* diamond cubic Si (Fd-3m), In on Si's site next to interstitial C, charge 0, spin 1/2, about Cs symmetry, nucleus: Si with 1 C at 1.81 Å and 3 Si at 2.33 to 2.39 Å, 1.81 Å from the atom with the most spin: DD-PBE0 on HSE06 geometries (remark: sensitive to the k-mesh) site spin magnetisation (Voronoi-cell integration) 0.021 electrons
* 4H-SiC (P63mc), P on Si's site next to a vacancy of C, 4H polytype, charge 0, spin 1/2, on the quasi-cubic site of C and the quasi-cubic site of Si, about Cs symmetry, nucleus: Si with 3 C at 1.89 Å, with the most spin: HSE06 site spin magnetisation (Voronoi-cell integration) 0.393 electrons, s contribution to the site's PAW-sphere spin magnetisation 0.050 electrons, p-orbital spin population in the atom's PAW sphere 0.149 electrons, d-projected spin magnetization within the atom's PAW sphere 0.001 electrons
* baddeleyite-type HfO2, interstitial W, charge +3, spin 1/2, about C1 symmetry, nucleus: Hf with 7 O at 2.07 to 2.21 Å, 2.85 Å from the atom with the most spin: r²SCAN on HSE06 geometries site spin magnetisation (Voronoi-cell integration) 0.086 electrons